PET-MAD-S 1.6 (machine-learned potential) gives In3Al2P4As [Imm2] a Hill shear modulus of 35.17 GPa, an E_VRH of 90.06 GPa, a ν_VRH of 0.280, an empirical Vickers hardness estimate of 5.311 GPa, a longitudinal wave velocity of the polycrystalline aggregate of 5.281 km/s and a polycrystalline transverse sound velocity of 2.917 km/s.

SevenNet-l3i5 (machine-learned potential) predicts that CdZn₅Se₄S₂ [P31m] has a Hill shear modulus of 21.34 GPa, an E_VRH of 57.08 GPa, a single-crystal elastic constant C11 of 87.91 GPa, a single-crystal elastic constant C12 of 48.34 GPa, a single-crystal elastic constant C13 of 37.31 GPa and a single-crystal elastic constant C33 of 105.0 GPa.

MACE-MPA-0 (machine-learned potential) gives PdPt₃Te₇Se [P1] a Hill shear modulus of 25.14 GPa, an E_VRH of 67.45 GPa, a maximum zone-centre vibrational frequency of the computational cell of 141.1 1/cm, a ΔE_mix vs. R3̄ PdPt₃Se₈ and R3̄ PdPt₃Te₈ of -0.688 meV atom⁻¹, a ν_VRH of 0.342 and a longitudinal wave velocity of the polycrystalline aggregate of 3.332 km/s.

MACE-MPA-0 (machine-learned potential) gives SnSi₃C₂Ge₂ [Fmm2] (remark: doubtful: it relaxed to a cell whose proportions differ from the given one's by over 8%) a Hill shear modulus of 27.81 GPa, an E_VRH of 75.89 GPa, a ν_VRH of 0.364, a longitudinal wave velocity of the polycrystalline aggregate of 5.302 km/s, a polycrystalline transverse sound velocity of 2.448 km/s and a Debye temperature Θ_D from the average sound velocity of 321.6 K.